First-principles data

Al on Si's site next to Ga on Si's site in diamond cubic Si (Fd-3m) (net spin 1 μB at charge -1 and 0 μB at charge -2) was studied in r2SCAN + one-dimensional multiphonon theory with HSE06 coupling (remark: the pair isn't bound at some charges; from an extrapolated curve; other routes probably dominate; such values missed their lab check badly, and real capture can be far faster), where its hole capture cross-section σ$_{p}$ at 300 K via direct multiphonon emission, defect charge q = -2 before capture equals 1.3e-19 cm².

A F substitutional on O in wurtzite BeO (net magnetization 0 μB (q = +1), 1 μB (q = 0)) was studied in r2SCAN + one-dimensional multiphonon theory with HSE06 coupling (remark: one charge is never the lowest (negative U); from an extrapolated curve; other routes probably dominate; near or past the s-wave limit, so it only shows fast capture; such values missed their lab check badly, and real capture can be far faster), where its direct multiphonon electron capture cross-section at 300 K, charge state +1 equals 4.5e-14 cm².

Within HSE06 + one-dimensional multiphonon theory, an Au substitutional on Zn in ZnO (net magnetization 1 μB (q = 0), 0 μB (q = -1)) (remark: such values missed their lab check badly, and real capture can be far faster) is found to have a direct multiphonon electron capture cross-section at 300 K, charge state 0 of 2e-14 cm², a direct multiphonon electron capture cross-section at 150 K, charge state 0 of 3.2e-14 cm², a direct multiphonon electron capture cross-section at 450 K, charge state 0 of 1.4e-14 cm², a direct multiphonon rate coefficient for electron capture at T = 300 K into the defect with initial charge q = 0 of 4.7e-07 cm³/s and a thermal activation energy of σ$_{n}$ near 300 K, electron capture at q = 0 of -0.02 eV.

A Cu substitutional on Al in sapphire (Al$_{2}$O$_{3}$) (net magnetization 2 μB (q = 0), 1 μB (q = -1)) was studied in r2SCAN + one-dimensional multiphonon theory with HSE06 coupling (remark: other routes probably dominate; such values missed their lab check badly, and real capture can be far faster), where its hole capture cross-section σ$_{p}$ at 300 K via direct multiphonon emission, defect charge q = -1 before capture equals 3.7e-20 cm².

A N substitutional on O next to a Zn-site vacancy in InGaZnO$_{4}$ (P2/m) (with an ordered cation distribution, O site with local environment 2 Ga + 2 Zn, mean neighbour distance 2.03 Å, net spin moment 0 μB when the charge is -1 and 1 μB when it is -2, in a metastable geometry when it is -1) was studied in HSE06 + one-dimensional multiphonon theory (remark: one charge is never the lowest (negative U); a lower electronic state was found; near or past the s-wave limit, so it only shows fast capture; such values missed their lab check badly, and real capture can be far faster), where its hole capture cross-section σ$_{p}$ at 300 K via direct multiphonon emission, defect charge q = -2 before capture equals 1.6e-13 cm², its hole capture cross-section σ$_{p}$ at 150 K via direct multiphonon emission, defect charge q = -2 before capture equals 3.4e-13 cm², its hole capture cross-section σ$_{p}$ at 450 K via direct multiphonon emission, defect charge q = -2 before capture equals 9.8e-14 cm², its C$_{p}$ (300 K, direct multiphonon capture, defect charge q = -2 before capture) equals 1.3e-06 cm³/s and its E$_{a}$ of the hole-capture cross-section σ$_{p}$(T) around 300 K (initial charge state q = -2) equals -0.03 eV.

Within DD-r2SCAN + one-dimensional multiphonon theory with HSE06 coupling, a Mn substitutional on Sn in rutile SnO$_{2}$ (net magnetization 3 μB (q = 0), 4 μB (q = -1)) (remark: other routes probably dominate; such values missed their lab check badly, and real capture can be far faster) is found to have a hole capture cross-section σ$_{p}$ at 300 K via direct multiphonon emission, defect charge q = -1 before capture of 3.8e-24 cm².

A Co substitutional on Si in 3C-SiC (total magnetization (μB): 1 for q = 0, 2 for q = -1, metastable minimum for q = -1) was studied in r2SCAN + one-dimensional multiphonon theory with HSE06 coupling (remark: the carrier changes its orbital on the way; from an extrapolated curve; such values missed their lab check badly, and real capture can be far faster), where its direct multiphonon electron capture cross-section at 300 K, charge state 0 equals 1.4e-15 cm².

A Si-site vacancy next to a H interstitial in alpha-quartz SiO$_{2}$ (total magnetization (μB): 1 for q = 0, 0 for q = -1, metastable minimum for q = -1) was studied in HSE06 + one-dimensional multiphonon theory (remark: depends on where the coupling is taken; such values missed their lab check badly, and real capture can be far faster), where its direct multiphonon electron capture cross-section at 300 K, charge state 0 equals 1.4e-20 cm², its direct multiphonon electron capture cross-section at 150 K, charge state 0 equals 1.2e-20 cm², its direct multiphonon electron capture cross-section at 450 K, charge state 0 equals 2.4e-20 cm², its direct multiphonon rate coefficient for electron capture at T = 300 K into the defect with initial charge q = 0 equals 2.3e-13 cm³/s and its thermal activation energy of σ$_{n}$ near 300 K, electron capture at q = 0 equals 0.02 eV.

Within r2SCAN + one-dimensional multiphonon theory with HSE06 coupling, Mg on Ga's site next to a vacancy of Ga in wurtzite GaN (P63mc) (net spin 2 μB at charge -2 and 1 μB at charge -3) (remark: the pair isn't bound at some charges; from an extrapolated curve; other routes probably dominate; such values missed their lab check badly, and real capture can be far faster) is found to have a hole capture cross-section σ$_{p}$ at 300 K via direct multiphonon emission, defect charge q = -3 before capture of 2.2e-22 cm².

A W interstitial in baddeleyite-type HfO$_{2}$ (net magnetization 1 μB (q = +1), 0 μB (q = 0)) was studied in HSE06 + one-dimensional multiphonon theory (remark: the spin is unsure; other routes probably dominate; such values missed their lab check badly, and real capture can be far faster), where its direct multiphonon electron capture cross-section at 300 K, charge state +1 equals 6e-15 cm², its direct multiphonon electron capture cross-section at 150 K, charge state +1 equals 8e-15 cm², its direct multiphonon electron capture cross-section at 450 K, charge state +1 equals 5.5e-15 cm², its direct multiphonon rate coefficient for electron capture at T = 300 K into the defect with initial charge q = +1 equals 5.6e-08 cm³/s and its thermal activation energy of σ$_{n}$ near 300 K, electron capture at q = +1 equals -0.01 eV.

Within DD-r2SCAN + one-dimensional multiphonon theory with HSE06 coupling, a Mo substitutional on Ga in β-Ga$_{2}$O$_{3}$ (C2/m) (on Ga bonded to 6 O at 2.00 Å on average, magnetization 2 μB per cell at charge +1 and 3 μB per cell at charge 0) (remark: other routes probably dominate; such values missed their lab check badly, and real capture can be far faster) is found to have a direct multiphonon electron capture cross-section at 300 K, charge state +1 of 2.2e-16 cm².

Within DD-r2SCAN + one-dimensional multiphonon theory with HSE06 coupling, a N substitutional on O in HfSiO$_{4}$ (I4$_{1}$/amd) (net magnetization 0 μB (q = +1), 1 μB (q = 0)) (remark: one charge is never the lowest (negative U); the same atoms are lower as another defect; the spin is unsure; a lower electronic state was found; one vibration describes it poorly; other routes probably dominate; such values missed their lab check badly, and real capture can be far faster) is found to have a hole capture cross-section σ$_{p}$ at 300 K via direct multiphonon emission, defect charge q = 0 before capture of 3.8e-17 cm².